Simulation summary

the reaction CH3CH2CH2CH2* → CH3CH2CH2CH* + H* on Al/Rh-terminated RhAl(110)
functional: rev-vdW-DF2
d(C–H) at the transition state for the bond being cleaved: 1.69 angstrom
abs(ν_imag) at the TS, rigid slab: 708 cm-1
Q_ads^TS (Bader, net): -0.41 e
change in forward activation energy on including zero-point energy: -0.12 eV

elementary step CHNHCHC* + * → CCHNHC* + H* on Ni(111)
functional: rev-vdW-DF2
d(C–H) at the transition state for the bond being cleaved: 1.50 angstrom
abs(ν_imag) at the TS, rigid slab: 892 cm-1
Q_ads^TS (Bader, net): -0.70 e
change in forward activation energy on including zero-point energy: -0.19 eV

reaction C2H5* + O* → C2H4* + OH* on the Ir(211) surface
functional: rev-vdW-DF2
d(C–H) at the transition state for the bond being cleaved: 1.36 angstrom
H–O distance in the transition state, forming bond: 1.42 angstrom
abs(ν_imag) at the TS, rigid slab: 1387 cm-1
Q_ads^TS (Bader, net): -0.61 e
change in forward activation energy on including zero-point energy: -0.14 eV

surface reaction CH3C(CH)CH2_ads → CH3C(CH)CH_ads + H_ads on NiAl(110), Al/Ni termination
functional: rev-vdW-DF2
d(C–H) at the transition state for the bond being cleaved: 1.83 angstrom
abs(ν_imag) at the TS, rigid slab: 687 cm-1
Q_ads^TS (Bader, net): -1.62 e
change in forward activation energy on including zero-point energy: -0.13 eV

the reaction CCCH2O* → CCCHO* + H* on Cu(111)
functional: rev-vdW-DF2
d(C–H) at the transition state for the bond being cleaved: 1.63 angstrom
abs(ν_imag) at the TS, rigid slab: 950 cm-1
Q_ads^TS (Bader, net): -1.07 e
change in forward activation energy on including zero-point energy: -0.18 eV

reaction CH* → C* + H* on Si-terminated ZrSi2(021) (axes c < a < b)
functional: rev-vdW-DF2
d(C–H) at the transition state for the bond being cleaved: 1.68 angstrom
abs(ν_imag) at the TS, rigid slab: 1157 cm-1
Q_ads^TS (Bader, net): -2.36 e
change in forward activation energy on including zero-point energy: -0.13 eV

the reaction CH3CH2OH* → CH2CH2OH* + H* on Rh(111) precovered with 9.9 CO per nm², 1.01 nm² cell
functional: rev-vdW-DF2
d(C–H) at the transition state for the bond being cleaved: 1.60 angstrom
abs(ν_imag) at the TS, rigid slab: 908 cm-1
Q_ads^TS (Bader, net): 0.18 e
change in forward activation energy on including zero-point energy: -0.16 eV

elementary step Mo(CH2CHCHCH2)2* + * → Mo(CH2CHCHCH2)(CH2CHCCH2)* + H* on Mo(110)
functional: rev-vdW-DF2
remark: the barrier may be far too high, as the path may not begin at the reactant's lowest pose
d(C–H) at the transition state for the bond being cleaved: 1.51 angstrom
abs(ν_imag) at the TS, rigid slab: 924 cm-1
Q_ads^TS (Bader, net): -1.94 e
change in forward activation energy on including zero-point energy: -0.13 eV

H loss from cyclo[C(CC)CCC(CH)CHCH]* to the surface, giving cyclo[C(C)CCC(CC)CHCH]* + H*, on Ru(10-15)
functional: rev-vdW-DF2
d(C–H) at the transition state for the bond being cleaved: 1.52 angstrom
abs(ν_imag) at the TS, rigid slab: 895 cm-1
Q_ads^TS (Bader, net): -1.87 e
change in forward activation energy on including zero-point energy: -0.15 eV

reaction Ta((CH3)3CN)* → Ta(CH3C(CH2)(CH3)N)* + H* on Si-terminated TaSi2(10-12)
functional: rev-vdW-DF2
remark: the barrier may be too low, as DFT didn't follow the whole path
d(C–H) at the transition state for the bond being cleaved: 1.72 angstrom
abs(ν_imag) at the TS, rigid slab: 949 cm-1
Q_ads^TS (Bader, net): -0.50 e
change in forward activation energy on including zero-point energy: -0.18 eV

elementary step CH3C* + * → CH2C* + H* on W(110)
functional: rev-vdW-DF2
d(C–H) at the transition state for the bond being cleaved: 1.57 angstrom
abs(ν_imag) at the TS, rigid slab: 942 cm-1
Q_ads^TS (Bader, net): -1.10 e
change in forward activation energy on including zero-point energy: -0.13 eV

reaction chd* → cyclo[CH2CHCHCHCHCH]* + H* on Al-terminated RuAl(100), chd: 1,3-cyclohexadiene
functional: rev-vdW-DF2
remark: the program warned about an electronic state
d(C–H) at the transition state for the bond being cleaved: 1.85 angstrom
abs(ν_imag) at the TS, rigid slab: 390 cm-1
Q_ads^TS (Bader, net): -1.59 e
change in forward activation energy on including zero-point energy: -0.14 eV